Calculated properties

| Compound | Space group | System | Functional | Remark | Result |
|---|---|---|---|---|---|
| Si(100)-(2×1), with one H on each dimer atom, after replacing 1.7 H per nm² by I | - | reaction H(surface) + HI(g) → I(surface) + H2(g), 1.18 nm² cell | rev-vdW-DF2//r2SCAN+rVV10 | r2SCAN+rVV10 missed its lab check on metals | mean energy change of the reaction on going from zero to this coverage -0.96 eV; mean energy of reaction for raising the coverage from 0.8 per nm² to this value -0.96 eV |
| AuAl | P21/m | (101) top surface, current in that plane and perpendicular to [010], single crystal with fully diffuse surfaces | r2SCAN + a Boltzmann size-effect model | not checked against measurements; its bulk resistivity comes from a calculation that missed its lab check | electrical resistivity at T = 295 K for a square cross-section interconnect line with 5 nm width 42.4 uOhm cm; electrical resistivity at T = 295 K for a square cross-section interconnect line with 10 nm width 27.7 uOhm cm; electrical resistivity at T = 295 K for a square cross-section interconnect line with 20 nm width 20.0 uOhm cm |
| InGaZnO4 in the amorphous state | - | In atom (bonded to 6 O; 3.43 Å from the defect) at interstitial H (charge -1; as H on metal; nearest metals Zn at 1.7 Å, Ga at 1.9 Å, In at 3.0 Å, In at 3.3 Å and Zn at 3.4 Å) | HSE06 on r2SCAN geometries | such values missed their lab check, which had only other elements; a learned potential made the glass; usually not the lowest form at this charge | quadrupole coupling constant C_Q of ¹¹⁵In 191 MHz |
| 3C-SiC | - | nitrogen at an interstitial site (N_i), 3C polytype, charge 0, spin 1/2, about C2v symmetry, nucleus: Si with 4 C at 1.88 to 1.89 Å, 3.1 Å from the atom with the most spin, mean of 2 alike | r2SCAN on HSE06 geometries | - | spin density integrated over the atom's Voronoi cell 0.001 electrons |
| monoclinic ZrO2(-111), hydroxylated (4.5 bridging OH per nm²) | - | inhibitor layer of aniline (bound by aniline + OH* → C6H6N* + H2O), 1.33 nm² cell | rev-vdW-DF2//r2SCAN+rVV10 | r2SCAN+rVV10 missed its lab check on layers' densities and losses | differential reaction energy per molecule between coverages of 0 and 0.8 nm⁻² 0.13 eV; differential reaction energy per molecule between coverages of 0.8 and 1.5 nm⁻² 0.03 eV; differential reaction energy per molecule between coverages of 1.5 and 2.3 nm⁻² 0.05 eV; differential reaction energy per molecule between coverages of 2.3 and 3 nm⁻² 0.62 eV |
| gaseous GeCl3(StBu) | - | - | PBE0-D3(BJ) | - | shortest Ge-Cl bond length (center to ligand) 2.127 angstrom; longest Ge-Cl bond length, centre to ligand 2.139 angstrom; Ge-S bond distance, center to ligand 2.174 angstrom; intrinsic atomic orbital partial charge on the central germanium 0.92 e; QTAIM charge on the central Ge 1.82 e |
| gas-phase reaction GeCl(NMe2)3 → GeCl(NMe2)2 + NMe2 | - | - | PBE0-D3(BJ) | - | length of the Ge-N bond to the dissociating ligand before dissociation 1.818 angstrom; sum of Wiberg-Mayer bond orders to the leaving ligand 0.84; k_rel (relaxed force constant) of the bond undergoing dissociation 321 N/m; q_Bader(leaving ligand) in the reactant -0.51 e; vertical electronic dissociation energy (unrelaxed fragments) 302 kJ mol⁻¹ |
| adsorbate-free Ir (111) facet | - | surface Ir atom (bonded to 9 Ir, and to O and C of the adsorbate; 0.1 Å above the adsorbate-free surface's top heavy atom) beside intact adsorbed CoCp(CO)2, coverage 0.98 per nm² | RPBE ΔSCF on r2SCAN+rVV10 geometries | its lab check passed, but had no case like this; partly dissociated, with a bond stretched by over 18%; at best metastable, as a reacted form is lower | binding energy of the Ir 4f7/2 photoemission line (zero at the Fermi level, calibrated using one measured line) 60.58 eV; XPS chemical shift of Ir 4f7/2 from the substrate component -0.23 eV |
| aqueous cleavage of the Si-O bond of Si(OSiH3)2(CH3)-OSiH3 (a cluster model of a low-k organosilicate) by acetic acid | - | 3 further explicit waters, etchant at 1 mol/L, direct path with no adduct | PBE0-D3(BJ)/SMD//B3LYP-D4 | this method missed its lab check | largest free energy barrier at 25 °C measured from the reactants or any preceding minimum 94.6 kJ mol⁻¹; log10 of the Eyring rate constant per bond (s⁻¹) at 25 °C and 1 M etchant -3.8 |
| the gas-phase reaction TiCl4(OH2) → TiCl4 + H2O | - | - | r2SCAN-D4//PBE0-D3(BJ) | not checked against measurements | bond dissociation energy at 298 K (as an enthalpy) 32.4 kJ mol⁻¹ |
| zinc-blende Ge0.5Si0.5 | F-43m | lead atom occupying a germanium lattice site (Pb_Ge), ordered model, neutral, 1e20 defects/cm³ | HSE06 (partly with r2SCAN force constants) + T-matrix and Boltzmann transport | the same calculation in r2SCAN missed its lab check; the real, disordered material conducts heat much less well | average phonon-defect relaxation rate 1/τ at 0.5 THz, mass mismatch only 0.035 ns⁻¹; average phonon-defect relaxation rate 1/τ at 1 THz, mass mismatch only 0.75 ns⁻¹; average phonon-defect relaxation rate 1/τ at 1.5 THz, mass mismatch only 7.5 ns⁻¹; average phonon-defect relaxation rate 1/τ at 2 THz, mass mismatch only 110 ns⁻¹; average phonon-defect relaxation rate 1/τ at 3 THz, mass mismatch only 56 ns⁻¹; average phonon-defect relaxation rate 1/τ at 4 THz, mass mismatch only 39 ns⁻¹ |
| reaction MoH2Cp2* + O* → MoH2(cyclo[CCHCHCHCH])(Cp)* + OH* on Mo(110) | - | - | rev-vdW-DF2 | this method missed its lab check; a lower minimum lies just before the saddle; the top lies below the separated reactants or products | ETS − EIS, with the reactants adsorbed separately as the initial state -0.09 eV |
| amorphous ternary oxide containing indium and zinc in a mole ratio of 1 to 1 | - | In atom (neighbours O at 2.06, 2.16, 2.27 and 2.36 Å; H at 1.83 and 2.04 Å; nearest metal Zn at 3.38 Å; 1.83 Å from the defect) at an O vacancy holding two H (charge 0; as two H on metals; the missing O was bonded to 4 In; nearest metals In at 2.1 Å, In at 2.1 Å, In at 2.3 Å, In at 2.5 Å and In at 3.5 Å) | LAK on r2SCAN geometries | such values missed their lab check, which had only other elements; a learned potential made the glass; includes a lasting rearrangement of the glass | quadrupole coupling constant C_Q of ¹¹⁵In -293 MHz; EFG asymmetry parameter η 0.57 |
| β-Si3N4(0001) with 6.0 NH2 and 6.0 NH per nm² | - | reaction N-H* + SiH2(NEt2)2 → N-SiH2(NEt2)* + HNEt2 (first ligand exchange), 1.50 nm² cell | RPBE//r2SCAN+rVV10 | r2SCAN+rVV10 missed its lab check on barriers | activation energy with respect to the adsorbed reactant 1.65 eV; transition-state energy relative to the separated reactants 2.04 eV; barrier for the back reaction of the adsorbed products 1.70 eV; overall reaction barrier, maximum energy rise from any state to a subsequent state, including product desorption 2.04 eV |
| Al(CH3)3* → Al(CH3)2* + CH3* on the Al/Sc-terminated Al3Sc(111) surface with 16.4 preadsorbed Al atoms/nm² | - | 1.16 nm² cell | rev-vdW-DF2 | this method missed its lab check on clean surfaces' barriers; the surface itself rearranges; an adsorbed state may be short-lived; only an estimate, as no saddle converged | barrier height from the adsorbed reactant to the transition state 0.02 eV |
| amorphous HfO2 film surface with an areal OH density of 6.7/nm² | - | reaction [C4H10O3Si]H* + HfCp(NMe2)3 → [C4H10O3Si]Hf(C5H5)(NMe2)2* + HNMe2 (HfCp(NMe2)3 = (cyclopentadienyl)tris(dimethylamido)hafnium) at a full inhibitor layer of butyltrihydroxysilane (bound by Si(nBu)(OH)3 + OH* → SiC4H11O3* + H2O; 4.2 per nm²), 1.19 nm² cell, gas at 10 Pa | transition-state theory on rev-vdW-DF2//r2SCAN+rVV10 | not checked against measurements; from a constrained structure, not a true saddle; one patch of a glass that a learned potential made; the reference layer relaxed to a lower form; with estimated vibrations | Ea(from adsorbed state, 250 °C) in the Arrhenius rate law 0.67 eV; log10 k_fwd (k_fwd in s⁻¹, adsorbed reactant) at 250 °C 1.6; log10 of the reactive sticking probability at 250 °C -12.2 |
| methylated silica glass (SiCOH) with equal numbers of methyl groups and Si atoms (simulation cell Si22C22O33H66) | - | reaction Si-O + HCl → Si-Cl + H-O of one molecule with one Si-O bond, at one 1.61 Å bond picked as typical, with the attacked Si bonded to 3 O and 1 C, and the leaving O to 2 Si at an angle of 149° to the bond | r2SCAN+rVV10 | the glass is a bond-switching model; rough, as the saddle's unstable mode wasn't resolved | zero-point correction to ETS, with the free gas and the empty glass as reference 0.12 eV |
| α-AlF3(01-12), 5c site | - | reaction Al* + 3 F* + 3 H(Me2amd)(g) → Al vacancy + Al(Me2amd)3(g) + 3 HF(g) (Me2amd = N,N'-dimethylacetamidinate) at a top Al atom (originally bonded to 5 F), 1.92 nm² cell | rev-vdW-DF2//r2SCAN+rVV10 | r2SCAN+rVV10 missed its lab check on which materials etch | overall reaction energy per removed atom 5.68 eV |
| the reaction TaNF* + H* → TaN* + HF* on N-terminated ε-TaN(10-11) | - | - | harmonic transition-state theory on r2SCAN+rVV10//rev-vdW-DF2 | the same calculation in rev-vdW-DF2 missed its lab check on barriers; a reactant or product has no intact minimum | 200 °C forward rate constant per site at unit coverages, log10(k/s⁻¹) -29.5; 300 °C forward rate constant per site at unit coverages, log10(k/s⁻¹) -21.9; 400 °C forward rate constant per site at unit coverages, log10(k/s⁻¹) -16.6 |
| amorphous indium gallium zinc oxide (In:Ga:Zn = 3:1:2 in atomic ratio) with interstitial hydrogen | - | 168-atom sample no. 6 | DFT (r2SCAN) | a learned potential made the glass; not checked against measurements; the RPA puts such levels lower in energy | energy below the CB edge at which the formation energies of the most stable +1 site and the most stable -1 site cross (hydride only for charge -1) -1.24 eV; (+1/-1) charge transition level below the conduction band minimum, between the most stable site of each charge state -1.20 eV |
| Al | Fm-3m | Re on Al's site at the top of the slip by 1/6[11-2] on (111) | DFT (r2SCAN) | - | distance between rhenium and its closest atom, for Re on the site nearest the fault plane 2.712 angstrom; distance between Re and its closest neighboring atom, far from the fault 2.743 angstrom; relaxation volume far from the fault -6.0 Å³ |
| one additional H atom incorporated in an amorphous Pd78Cu6Si16 matrix | - | in one cell, at the highest saddle of the easiest endless path, with nearby atoms Pd 1.70, Pd 1.74, Pd 1.75 Å away | DFT (r2SCAN) | a learned potential made the glass | imaginary vibrational frequency of H in the fixed host (lowest of three modes) 269 cm⁻¹; intermediate of the three vibrational eigenfrequencies of the H atom in a static host 1113 cm^-1; highest of the three normal-mode frequencies of hydrogen in a rigid host 1486 cm^-1 |
| α-cristobalite SiO2(101) terminated by 4.9 non-geminal single silanol groups per nm² | - | reaction O-WF5* + Si2H6 → O-WHF4* + SiH2(SiH3)F (ligand swap with a co-reactant; following O-H* + WF6 → O-WF5* + HF; the grafted W is bonded to one O of the surface), 1.63 nm² cell | ωB97M-V//r2SCAN+rVV10 | not checked against measurements | adsorption energy prior to reaction, negative for binding -0.41 eV; E(separated products) − E(separated reactants) 0.35 eV; overall reaction energy at the best site found, separated reactants to separated products 0.27 eV; reaction energy excluding product desorption (separated reactants to adsorbed products) -0.11 eV; energy needed to release the adsorbed product into the gas phase 0.46 eV |
| short-circuited Ir(001)/wurtzite AlN(0001)/Ir(001) capacitor | - | 8 cation planes thick, fcc Ir strained to fit the film, abrupt single-domain model | r2SCAN+rVV10 | not checked against measurements | zero-field OOP polarization of the mid-film geometry (layered-hexagonal ref.) 136.5 μC/cm2; D at the film center 137.8 μC/cm2; εzz at the film center (relative to bulk at the same in-plane lattice) 0.0 %; average out-of-plane polar cation–anion displacement in the bulk 0.59 angstrom |